First-principles data

Task: estimate the DFT (r2SCAN) result for an argon-on-aluminum substitution in Al<sub>3</sub>Sc (Pm-3m) (remark: not checked against measurements).
Answer: formation energy above that of the most favorable Ar site, at the Al-rich extreme where the formation energy of a native defect falls to zero 1.88 eV, formation energy above that of the most favorable Ar site, at the Sc-rich extreme where the formation energy of a native defect falls to zero 0.00 eV and relative formation energy of Ar (most stable site = 0) at chemical potentials midway between the two limits 0.15 eV

Q: What does DFT (r2SCAN) give for Hf<sub>0.5</sub>Zr<sub>0.5</sub>O<sub>2</sub>, tetragonal, S.G. P42/nmc, cation sites 12.5% La and 12.5% Ta (cell and ions relaxed to zero stress, single Hf<sub>12</sub>Zr<sub>12</sub>La<sub>4</sub>Ta<sub>4</sub>O<sub>64</sub> SQS cell) (remark: not checked against measurements; the tetragonal cell is distorted, and is tetragonal only on average)?
A: The pseudocubic short-axis length is 5.154 Å, the intermediate-length cell edge in the pseudocubic setting is 5.171 Å and the longest edge of the pseudocubic cell is 5.305 Å.

Task: estimate the ωB97X-D3(BJ) result for gaseous GaMe2(CF3)⁺ (doublet, cation of: dimethyl(trifluoromethyl)gallium).
Answer: shortest Ga–C bond length (central atom to ligand) 1.913 Å, max. central atom-ligand distance d(Ga-C) 2.682 Å, smallest ∠(C–Ga–C) 94 ° and largest C–Ga–C bond angle 170 °

Q: What does a collision-limit estimate on ωB97M(2)//PBE0-D3(BJ) give for the gas-phase reaction BiH2(OH) → BiH2 + OH (remark: not checked against measurements)?
A: The maximum possible log10 k∞ at 200 °C, k∞ in s⁻¹ is -13.9, the maximum possible log10 k∞ at 300 °C, k∞ in s⁻¹ is -8.5 and the maximum possible log10 k∞ at 400 °C, k∞ in s⁻¹ is -4.7.

Q: What does r²SCAN+rVV10 give for the reaction [C5H4N]* + MoF6 → F* + [C5H4N]MoF5* at a full inhibitor layer of pyridine (bound by pyridine → C5H4N* + ½ H2; 4.5 per nm²) on TiN (100), bare (lateral cell area: 1.78 nm²) (remark: not checked against measurements; from a constrained structure, not a true saddle; the top may be a constrained point on the way into the layer)?
A: The TS energy relative to separated reactants is -0.39 eV.

Task: estimate the DFT (r2SCAN) result for an O vacancy in amorphous In-Ga oxide (In:Ga = 1:1) (180-atom sample no. 7, Fermi level at the conduction band minimum, against ½O2) (remark: a learned potential made the glass; not checked against measurements; corrected for the glass's own relaxation).
Answer: lowest defect formation energy over all sites, charge state +2 1.80 eV

Q: What does DFT (PBEsol) give for magnesium-doped HfO<sub>2</sub>, monoclinic P21/c polymorph, 3.12% cation-site substitution, 1.56% of O sites vacant as compensation (Hf<sub>31</sub>MgO<sub>63</sub> SQS supercell, one configuration, matched to the polar phase's (111) plane at +2% biaxial strain, own lowest-energy orientation) (remark: not checked against measurements)?
A: The mean strain-clamped static permittivity, electronic plus ionic is 19.0, the static κ normal to the film at fixed strain, with the long axis about 55° and the 2-fold axis about 55° off the film normal and the normal in the obtuse angle is 20.0, the tr(ε<sub>∞</sub>)/3 is 5.03, the lowest principal static dielectric constant at constant strain is 15.8, the middle eigenvalue of the static dielectric tensor at fixed strain is 20.3 and the largest principal low-frequency dielectric constant, clamped (fixed strain) is 20.8.

Q: What does PBEsol on HSE06 geometries give for substitutional rhenium in Si (charge +1, spin 1, about Td symmetry, nucleus: Si with 3 Si at 2.37 Å and 1 Re at 2.41 Å, 2.41 Å from the atom with the most spin, mean of 4 alike) (remark: another electronic state than HSE06's; not a gapped ground state in this method)?
A: The site spin magnetisation (Voronoi-cell integration) is 0.010 electrons.

Task: estimate the r²SCAN+rVV10 result for a free-standing (100) slab of polar orthorhombic (Pca21) Hf<sub>0.5</sub>Zr<sub>0.5</sub>O<sub>2</sub> with 6 cation layers (2 HF adsorbed for every 26 Å² of each face, alternately stacked Hf and Zr planes, polar direction parallel to c) (remark: not checked against measurements; sensitive to the arrangement of H).
Answer: electron potential energy in vacuum outside the positive polar surface minus that outside the negative one -0.18 eV and IP − IP_bare (each from the bulk valence band edge and averaged over both faces) -0.29 eV

Q: What does DFT (r2SCAN) give for an O atom (bonded to 3 In and 1 Zn; 3.52 Å from the defect) at interstitial H (charge -1; as H on metal; nearest metals Zn at 1.7 Å, In at 2.0 Å, In at 3.0 Å, Zn at 3.1 Å and In at 3.5 Å) in amorphous oxide with a metal composition of In:Ga:Zn = 5:1:3 (remark: not checked against measurements; a learned potential made the glass; usually not the lowest form at this charge; without the cell's charged background, about 0.2 eV higher per unit of positive charge; with the core hole its sign may differ)?
A: The initial-state O 1s binding energy relative to the average for oxygen in the defect-free film is 0.07 eV and the initial-state O 1s core-level shift (CLS) from the same atom's binding energy in the pristine structure is -0.20 eV.

Task: estimate the RPBE result for Pd at the coincidence interface of Cu(111) with bcc Ta(110) (one solute atom per 0.78 nm², matched at 14:10 surface cells, rotated by 10.2°, Ta strained by 3.1% and -2.7%) (remark: the same calculation in r2SCAN missed its lab check; an idealized interface, with no sites tried inside the Ta; the conductor would break within itself first).
Answer: Rice-Wang embrittlement energy per solute atom, signed negative for embrittlers and positive for cohesion enhancers, solute ending up on the Cu fracture surface 0.28 eV

Task: estimate the DFT (r2SCAN) result for SrCu<sub>2</sub>Si<sub>2</sub> (I4/mmm) (remark: not checked against measurements).
Answer: Si-s fraction of the projected DOS at the Fermi energy 5 %, Si p contribution to the projected density of states at the Fermi level 58 % and Si d-orbital share of the PDOS at E<sub>F</sub> 1 %